Calculated properties

PBE predicts that AlBAs2 [P-4m2] (remark: doubtful: the cell and its end members may not have kept one structure) has a mixing energy relative to AlAs and BAs in the F-43m structure of 219.6 meV/atom.